Calculated properties

According to r2SCAN, Ca-doped monoclinic HfO2 (P21/c) with Ca on 6.25% of cation sites and charge-compensating vacancies on 3.12% of O sites (lattice-matched to the polar phase's (111) plane under +2% biaxial strain, own minimum-energy orientation, cation disorder from a single Hf30Ca2O62 SQS) (remark: not checked against measurements) has a smallest pseudocubic lattice constant of 4.986 angstrom, a second-longest pseudocubic lattice parameter of 5.147 angstrom and a longest cell edge in the pseudocubic setting of 5.305 angstrom. At the rev-vdW-DF2 level, the reaction Al(CH3CH(CH2)CH3)3(g) + Rh(acac)(CO)2(g) → RhAl(s) + CH3CCC(CH3)O(g) + 3 CH3C(CH2)CH3(g) + 2 CO(g) + H2(g) + H2O(g) (acac: acetylacetonate) (remark: this method missed its lab check, putting depositions too far uphill) shows an electronic reaction energy ΔE_r of 3.17 eV, a Gibbs free energy of reaction at 200 °C and 1 bar partial pressure of each gas of -1.83 eV, a Gibbs free energy of reaction at 300 °C and 1 bar partial pressure of each gas of -2.75 eV and a Gibbs free energy of reaction at 400 °C and 1 bar partial pressure of each gas of -3.68 eV. According to transition-state theory on HSE06-D3(BJ)//r2SCAN+rVV10, the reaction Mo(CO)6 → Mo(CO)5* + CO at a full inhibitor layer of (dimethylamino)dimethyl(octyl)silane (bound by SiMe2(nOct)(NMe2) + H* → SiC10H23* + C2H7N; 2.7 per nm²) on amorphous Al2O3 film surface with an areal OH density of 7.2/nm² (cell footprint 1.11 nm², gas pressure set to 10 Pa) (remark: not checked against measurements; from a constrained structure, not a true saddle; one patch of a glass that a learned potential made; the final products' energy is unknown; the slab has a lower form; with estimated vibrations) has a log10 of the net turnover frequency in s⁻¹ at 150 °C, neglecting competing reactions of -72.8, a log10 of the net turnover frequency in s⁻¹ at 250 °C, neglecting competing reactions of -58.9 and a log10 of the net turnover frequency in s⁻¹ at 350 °C, neglecting competing reactions of -49.5. At the r2SCAN-D4//ωB97X-D3(BJ) level, gaseous ZrMeCl (name: chloro(methyl)zirconium) (remark: the singlet is spin-contaminated, so the true gap may differ much; a ground state's spin is unsure) shows an E_el(S = 0) − E_el(S = 1) of 0.12 eV. According to HSE06 on r2SCAN+rVV10 geometries, Hf0.5Zr0.5O2 (Pbcn, No. 60) with Ge substituting on 3.12% of the cation sites plus uncompensated vacancies on 1.56% of the O sublattice (zero stress, one Zr16Hf15GeO63 special quasirandom structure (SQS)) (remark: not checked against measurements) has a calculated energy gap (counting any defect levels) of 3.69 eV. According to transition-state theory on optB88-vdW//r2SCAN+rVV10, the reaction [C2H5O]* + MoCl5 → Cl* + [C2H5O]MoCl4 at a full inhibitor layer of ethanol (bound by EtOH → C2H5O* + ½ H2; 6.7 per nm²) on bare tungsten(110) (cell footprint 1.48 nm², gas pressure set to 10 Pa) (remark: not checked against measurements; a lower path may exist; each molecule is taken to wait as the bound ion; from a constrained structure, not a true saddle; the adsorbed precursor is ionized, so this holds only at about one per cell; with estimated vibrations) has an activation energy for reaction out of the adsorbed state from the Arrhenius equation at 400 °C of 1.79 eV and a base-10 logarithm of the unimolecular rate constant from the adsorbed state in s⁻¹ at 400 °C of -2.0. At the transition-state theory on optB88-vdW//r2SCAN+rVV10 level, the reaction O-H* + Hf(NEtMe)4 → O-Hf(NEtMe)3* + HNEtMe (Hf(NEtMe)4 = tetrakis(ethylmethylamido)hafnium) at a full inhibitor layer of butylphosphonic acid (bound by BuPO3H2 + OH* → PC4H10O3* + H2O; 3.3 per nm²), less one molecule per cell, on amorphous HfO2 with 6.7 OH per nm² (1.19 nm² cell, gas at 10 Pa) (remark: not checked against measurements; one patch of a glass that a learned potential made; with estimated vibrations) shows a base-10 logarithm of the unimolecular rate constant from the adsorbed state in s⁻¹ at 250 °C of 3.9. According to RPBE//rev-vdW-DF2, the reaction Al(C2H5)2(Cp)* → Al(C2H5)(Cp)* + C2H5* on Al-terminated θ-CuAl2(001) has a TS energy vs. gas-phase reactant of 0.67 eV. At the ωB97M-V/SMD//B3LYP-D4 with no outer waters level, aqueous [Ce(C2H4NO2)(OH)(H2O)5]⁺ (distorted dodecahedral, doublet, ligand bound by 1 amine N and 1 carboxyl O; ligand, in any protonation state: glycinate) shows a Wiberg bond order between cerium and the coordinated carboxyl oxygen of 0.41, a WBI of the Ce–N bond to the ligand's amino group of 0.31, a bond order between cerium and coordinated OH⁻ from Wiberg analysis of 0.80, a smallest Wiberg bond order among the Ce–OH2 bonds of 0.23 and a greatest Ce–O_w Wiberg index among the water ligands of 0.28. According to harmonic transition-state theory on RPBE//rev-vdW-DF2, the reaction CH3OH* + O* → CH3O* + OH* on Ru(10-11) has a log10 k_fwd (s⁻¹ per site, unit coverages) at 200 °C of 7.8, a log10 k_fwd (s⁻¹ per site, unit coverages) at 300 °C of 8.5, a log10 k_fwd (s⁻¹ per site, unit coverages) at 400 °C of 9.0 and a log10 k_b (s⁻¹ per site, unit coverages) at 300 °C of 8.1. According to r2SCAN+rVV10, one H2 molecule in InGaZnO4 in non-crystalline form (most stable site in a single supercell, center 2.06 Å from the nearest unperturbed host atom, shortest guest–host distance d(H–O) = 2.04 Å, static) (remark: a learned potential made the glass; for the intact gas, which may also react with the glass) has a highest harmonic vibrational wavenumber of the guest in the rigid glass of 4070 cm-1, an ω_harm of the guest (2nd highest mode, fixed host) of 850 cm-1, a 3rd highest harmonic normal-mode frequency of the gas species with the glass network fixed of 640 cm-1, a 4th highest harmonic normal-mode frequency of the gas species with the glass network fixed of 440 cm-1, a 5th highest harmonic normal-mode frequency of the gas species with the glass network fixed of 390 cm-1 and a 6th highest harmonic normal-mode frequency of the gas species with the glass network fixed of 190 cm-1. At the transition-state theory on r2SCAN-D4//ωB97M-V level, the gas-phase reaction Si2H6 → SiH2 + SiH4 (remark: not checked against measurements; the saddle lies below the separated products) shows a log10 of the high-pressure-limit rate constant in s⁻¹ at 200 °C of -10.2, a log10 of the high-pressure-limit rate constant in s⁻¹ at 300 °C of -5.5 and a log10 of the high-pressure-limit rate constant in s⁻¹ at 400 °C of -2.2.